{"formula": "gaseous IrCl", "case": "name: iridium monochloride", "xc": "PBE0-D3(BJ)//ωB97X-D3(BJ)", "remark": "not checked against measurements; includes a large, rough spin-orbit shift; a ground state's spin is unsure", "adiabatic electron affinity EA_ad [eV]": 1.84, "E(neutral) − E(anion) at the anion's equilibrium geometry [eV]": 2.08}
{"formula": "diffusion of the Mo self-interstitial along the (114)[1-10] symmetric tilt grain boundary in C11b MoSi2", "xc": "DFT-PBEsol", "remark": "not checked against measurements; a path might leave an antisite behind; may depend on the cell's width", "migration barrier Em, [221̄] direction [eV]": 2.42, "migration barrier along the easiest direction, referenced to bulk [eV]": 1.07, "migration barrier in the easiest direction minus the bulk's, plus the segregation energy [eV]": -4.60}
{"formula": "amorphous HfO2 with 6.7 F per nm²", "case": "etch step *HfF4 + HF(g) → *HfF4-F + H (on 1 O) (HF splitting its H-F bond), at a site where one Hf atom starts bonded to O at 1.96, O at 2.03, O at 2.03, F at 2.16, F at 2.18, F at 2.25, F at 2.43 Å, 1.19 nm² cell", "xc": "rev-vdW-DF2//r2SCAN+rVV10", "remark": "not checked against measurements; a barrierless path may exist; a higher saddle may lie on the way; one patch of a glass that a learned potential made; one site of one small amorphous model; the saddle covers only a later part of the step; the surface is metastable, as it has a lower form", "Ea from the adsorbed state [eV]": 0.39, "transition state energy with respect to the separated reactants [eV]": -0.60}
{"formula": "a free-standing (210) film of 9 cation layers cut from rock salt (Fm-3m) MgO", "case": "bare", "xc": "HSE06 on r2SCAN+rVV10 geometries", "remark": "this method missed its lab check; the k-mesh can miss a band edge", "ionisation energy I from bulk Ev (mean of top and bottom faces) [eV]": 6.23}
{"formula": "Hf₀.₅Zr₀.₅O₂ in the tetragonal P42/nmc structure with Mn replacing 6.25% of the cations, charge-balanced by vacancies on 3.12% of the O sites", "case": "fully relaxed, single Hf₁₅Zr₁₅Mn₂O₆₂ SQS", "xc": "r2SCAN+rVV10", "remark": "this method missed its lab check", "one third of the trace of the static dielectric tensor at fixed strain": 41.1, "smallest principal component of the clamped static dielectric tensor": 20.3, "intermediate principal clamped static permittivity ε^S": 41.5, "highest principal static k value at fixed strain": 61.5}
{"formula": "one Bi atom on suspended single-layer 1H-WSe₂ with a pair of neighbouring V_Se in the upper face", "xc": "r2SCAN+rVV10", "remark": "this method missed its lab check", "−ΔE_ads at the most stable site, relative to the free atom [eV]": 2.95, "saddle-point energy for permeation relative to the free atom [eV]": 3.73, "energy of the Bi atom at its global minimum site, bulk Bi as reference [eV]": -0.40, "ETS for penetration vs. bulk Bi [eV]": 6.28, "energy at the most stable site relative to an adatom on the pristine sheet [eV]": -2.66, "energy difference between the penetration transition state and an adatom on the pristine sheet, positive if the transition state is higher [eV]": 4.02}
{"formula": "self-trapped holes (a peroxide at charge +2) in amorphous In-Ga-Zn oxide (In:Ga:Zn = 2:1:2)", "case": "on atoms within a few Å of an O site at the top of the valence band, originally bonded to Zn at 1.85 Å, Zn at 1.90 Å, In at 2.11 Å", "xc": "DD-PBE0", "remark": "a learned potential made the glass; not checked against measurements, and a related check on crystals missed; one site in one model", "(+2/0) transition level below the conduction band [eV]": 1.59, "(+2/0) transition level above the valence band [eV]": 1.63}
{"formula": "(110) NiAl with 4.3 F nm⁻² on its terrace", "case": "etch step *AlF2 + *F → AlF3(g) (the Al is an adatom, and takes F from the terrace), periodic surface cell, 0.92 nm² in area", "xc": "r2SCAN+rVV10", "remark": "the saddle may be that of another motion", "TS Bader partial charge on the reacting Al atom [e]": 2.21, "TS Bader partial charge on the reacting F atom [e]": -0.89}